DFT results

At the DFT-r2SCAN level, orthorhombic AgCdGaTeSe2 (No. 20) shows a calculated bandgap of 0.77 eV.
At the r2SCAN+U level, trigonal Cu2ScGaO4 (No. 164) shows a net magnetization of 0.00 Bohr magnetons per atom.
According to DFT-r2SCAN, delta-SrSiO3 has a net magnetization of 0.00 Bohr magnetons per atom.
According to DFT-PBEsol, the (110) surface of cubic Mg3GeBr3 (No. 221) has a surface energy γ of 0.16 J/m^2.
According to DFT-r2SCAN, rhombohedral Sc4GeS3 (No. 166) has a net magnetization of 0.00 Bohr magnetons per atom.
At the DFT (LDA) level, LiCaZn12 (Fm-3c) shows a volume of 14.4 Å³/atom.
According to r2SCAN with the coupling to phonons, rhombohedral Mo2TcC (No. 166) (spin-orbit: if heavy) has a Sommerfeld coefficient γ (r2SCAN, SOC-corrected where applicable) of 15.63 mJ/(mol K²).
At the DFT-r2SCAN level, rhombohedral CoNi3Si8 (No. 166) shows a density of 4.97 g/cm3, a decomposition energy ΔE_d (compound minus competing phases) of 11 meV atom⁻¹, an E_coh of 5.06 eV atom⁻¹ and a total DOS at the Fermi energy of 0.20 per eV per atom.
At the r2SCAN+rVV10 level, the (1-10) surface of LiMoOBr2F3 (P-1) shows a surface energy γ of 0.11 J/m^2.
At the DFT-r2SCAN level, the (100) surface of monoclinic Zn3Be2S5 (No. 4) shows a surface energy γ of 0.53 J/m^2.
At the r2SCAN+rVV10 level, monoclinic TlBi (No. 11) shows a shear modulus μ of 9 GPa and a Young's modulus of 25 GPa.
According to HSEsol, HgZnSi2As4 (I-4) has a net magnetization of 0.00 Bohr magnetons per atom.
According to DFT-HSE06, monoclinic CdAu2SnO4 (No. 10) has a calculated bandgap of 0.85 eV.
According to DFT-r2SCAN, the (3-2-12) surface of Fe8Sn (R-3) has a surface energy γ of 2.22 J/m^2.
According to DFT-r2SCAN, the (001) surface of orthorhombic Ba3Au4Al4 (No. 71) has an E_vac − E_F of 2.07 eV.
According to DFT-r2SCAN, tetragonal TaW2Si6 (No. 139) has a K_0 of 220 GPa.